Calculations on WMo2 (Fmmm) with TM yield an average DOS within approximately ±0.4 eV of the Fermi level of 0.575 states/eV per atom.
Calculations on orthorhombic CdSnPAs (I212121) with PBEsol yield a formation enthalpy of -0.09 eV per atom.